Computed values

AlCuZn2 (P63/mmc) | HSE06 | density of states within about 0.2 eV of the Fermi energy: 0.300 states/eV per atom
Co2AuCu (P4/mmm) | LDA | density of states within about 0.2 eV of the Fermi energy: 1.233 states/eV per atom | avg. Fermi velocity vF: 2.407 10⁵ m/s | spin polarization around the Fermi energy: -78.58 % | maximum atom-resolved spin moment: 1.749 μB
Mo6RuCo (Pm-3), with the lattice vectors of V6RuCo | r2SCAN (remark: doubtful) | density of states within about 0.2 eV of the Fermi energy: 1.097 states/eV per atom
TiTaC (R3m) | PBEsol | density of states within about 0.2 eV of the Fermi energy: 0.666 states/eV per atom | avg. Fermi velocity vF: 3.639 10⁵ m/s | shear modulus (VRH average): 45.43 GPa | Hill Young's modulus EH: 126.6 GPa | stiffness matrix element C11: 364.7 GPa | stiffness matrix element C12: 137.8 GPa